Simulation summary

| Crystal | Case | Method | Remark | Vertical level above valence band of In0.5Ga0.5As (charge 0 to -1) [eV] | Relaxation energy after the vertical transition (charge 0 to -1) [eV] | Vertical level above valence band of In0.5Ga0.5As (charge -1 to 0) [eV] | Relaxation energy after the vertical transition (charge -1 to 0) [eV] | Mass-weighted displacement ΔQ between the charge states (0/-1) [amu^½ Å] |
|---|---|---|---|---|---|---|---|---|
| In at the P site near the interface of pseudomorphic In<sub>0.5</sub>Ga<sub>0.5</sub>As on an InP(001) substrate | in InP, 8.1 Å from interface 1, bonded to 4 In atoms | hybrid DFT (HSE06) | one site in one model; this method missed its lab check | 0.69 | 0.22 | 0.26 | 0.21 | 3.5 |